Simulation summary

| Crystal | Case | Method | Remark | Result |
|---|---|---|---|---|
| gas-phase reaction IrCp(C2Me2)(CO) → IrCp(C2Me2) + CO | C2Me2: 2-butyne | PBE0-D3(BJ) | - | Ir-C bond length to the leaving ligand in the reactant 1.809 angstrom; Σ(Wiberg-Mayer bond orders) to the leaving ligand 1.26; k_rel (relaxed force constant) of the bond undergoing dissociation 472 N/m; q_Bader(LG), reactant (LG = leaving group) -0.22 e; non-ZPE-corrected dissociation energy to fragments in their unrelaxed geometries 342 kJ mol⁻¹ |
| amorphous Si3N4, surface groups: 4.3 NH2/nm² + 4.3 NH/nm² | reaction [CH3O3S]* + Mo(CO)6 → [CH3O3S]Mo(CO)5* + CO at a full inhibitor layer of methanesulfonic acid (bound by MeSO3H + NH2* → CH3SO3* + NH3; 3.4 per nm²), lateral cell area 1.16 nm², under 10 Pa of gas | transition-state theory on rev-vdW-DF2//r2SCAN+rVV10 | not checked against measurements; its edge-sharing tetrahedra may be unusually reactive; one patch of a glass that a learned potential made; the slab has a lower form; with estimated vibrations | log10 of the site-normalized net reaction rate in s⁻¹ at 150 °C, with competing channels neglected -10.4; log10 of the site-normalized net reaction rate in s⁻¹ at 250 °C, with competing channels neglected -8.3; log10 of the site-normalized net reaction rate in s⁻¹ at 350 °C, with competing channels neglected -6.9 |
| β-Ga2O3 | C_{O}–C_{O} complex, charge -1, spin 1/2, on the O site with 3 Ga at a mean 1.87 Å and the O site with 3 Ga at a mean 1.87 Å, about C2h symmetry, nucleus: O with 4 Ga at 1.86 to 2.25 Å, 2.8 Å from the atom with the most spin, mean of 4 alike | HSE06 | - | isotropic ¹⁷O hyperfine constant A_iso 1.68 MHz; A_dip(¹⁷O) (A∥ = A_iso + 2A_dip) -1.33 MHz; oxygen-17 quadrupole coupling constant (QCC) 3.23 MHz; η 0.45; local spin population from Voronoi analysis 0.006 electrons; integrated p spin density inside the atomic PAW sphere 0.005 electrons |
| Laves phase Bi2Rb | r2SCAN-relaxed structure | LAK | without dispersion, so weakly bound layers or chains may lie too far apart | product of bulk resistivity and electron mean free path, ρ₀λ, for constant mean free path 14.5 ×10⁻¹⁶ Ω m² |
| the reaction CH3NCH2* → CH3NCH* + H* on Al-terminated RuAl(100) | - | r2SCAN+rVV10//rev-vdW-DF2 | the same calculation in rev-vdW-DF2 missed its lab check | E_a from the adsorbed reactant 0.56 eV; transition-state energy referenced to the vapour-phase reactant -1.00 eV |
| reaction Al2Cl6(g) + e⁻ → AlCl3⁺(g) + AlCl3(g) + 2e⁻ | - | r2SCAN-D4//ωB97X-D3(BJ) | not checked against measurements | thermodynamic threshold (T = 0 K) 12.48 eV |
| elementary step Rh(CH2CHCH2)* + * → Rh(CH2CHCH)* + H* on Rh(111) | - | optB88-vdW//rev-vdW-DF2 | the same calculation in rev-vdW-DF2 missed its lab check | E_a from the adsorbed reactant 0.71 eV |
| clean W(110) | Mo(CO)6 adsorbed on a full inhibitor layer of 1,2,4-triazole (bound by triazole → C2H3N3*; 2.7 per nm²), 1.48 nm² periodic slab model | rev-vdW-DF2//r2SCAN+rVV10 | not checked against measurements | energy of molecular adsorption, with negative values meaning bound -0.66 eV |
| O vacancy with added 2 H near the interface of HfO2 on Si(001) | 0.3 Å into the amorphous HfO2 from interface 1, the upper (001) face of Si against HfO2 | HSE06 | one site in one model; the defect moves or rebonds away from this site; a nearby site is lower; not checked against measurements | binding energy (positive if bound) relative to 2 separate atoms of interstitial H 6.9 Å into the amorphous HfO2 (Fermi level at the CBM of Si) 0.98 eV |
| Cl occupying the oxygen site in amorphous 1:3:2 In-Ga-Zn oxide | O site with bonds of 1.79 Å to Ga, 1.94 and 2.10 Å to Zn and 2.41 Å to In before substitution | HISS | a learned potential made the glass; not checked against measurements; one site in one model | V_O filling energy per ½Cl2 (charge 0 vacant, +1 occupied, ε_F at the CBM, negative if energy is released) -0.27 eV; V_O filling energy per ½Cl2 (charge +2 vacant, +1 occupied, ε_F at the CBM, negative if energy is released) -2.60 eV |
| ZnSe | F_{Se} defect, optimal growth conditions for doping, F at -3.9 eV and Se at -1.7 eV on a chemical-potential scale where the pure elements are 0 | r2SCAN with HSE06 band edges | not checked against measurements | defect formation energy of the +1 charge state for E_F at the valence band edge -0.12 eV; defect formation energy of the -1 charge state for E_F at the valence band edge 3.83 eV; formation energy with the Fermi level at midgap 1.09 eV |
| a-InGaZnO4 model prepared by cooling at 270 K/ps | Zn atom (bonded to 4 O; 2.55 Å from the defect) at an O vacancy holding two H (charge +2; as one H on metal and a hydroxyl; the missing O was bonded to 2 In, 1 Ga and 1 Zn; nearest metals Ga at 1.7 Å, Zn at 2.2 Å, In at 2.3 Å, In at 2.3 Å and In at 3.7 Å) | r2SCAN | such values missed their lab check; a learned potential made the glass | QCC C_Q for Zn-67 -36.5 MHz; quadrupole asymmetry parameter η 0.83 |